DFT results

r2SCAN+rVV10 run on BaSe3 (P-421m), neutral Se vacancy, Se-rich finished: defect formation energy = 0.9 eV